Calculated properties

At the LDA level, Si2CGe [R3m] (+1% biaxial strain in the (0001) plane, other dimensions held) shows a DOS near E$_{F}$ (about ±0.2 eV) of 0.187 states/eV per atom. At the revPBE level, PtNiGeSi [Pmn21] shows a DOS near E$_{F}$ (about ±0.2 eV) of 0.265 states/eV per atom. According to r²SCAN, WBiI [P-6m2] (4 GPa) has a DOS near E$_{F}$ (about ±0.2 eV) of 0.837 states/eV per atom. At the r²SCAN level, 1T-palladium ditelluride shows a DOS near E$_{F}$ (about ±0.2 eV) of 0.454 states/eV per atom and a mean Fermi velocity ⟨v$_{F}$⟩ of 6.496 10⁵ m/s. According to GGA-PBEsol, TiMoTe4 [P-6m2] has a DOS near E$_{F}$ (about ±0.2 eV) of 0.341 states/eV per atom. At the LDA level, α′-Ag$_{3}$In shows a DOS near E$_{F}$ (about ±0.2 eV) of 0.292 states/eV per atom. At the GGA-PBEsol level, NbCr$_{4}$C$_{5}$ [R-3m] shows a DOS near E$_{F}$ (about ±0.2 eV) of 0.719 states/eV per atom, a spin polarisation in the vicinity of the Fermi level of 35.07 % and a largest local magnetic moment (spin contribution) of 1.263 μ_B. At the RPBE level, TaNb$_{3}$AsP$_{3}$ [Pmm2] (-1.5% [100] uniaxial strain) (remark: doubtful) shows a DOS near E$_{F}$ (about ±0.2 eV) of 0.126 states/eV per atom.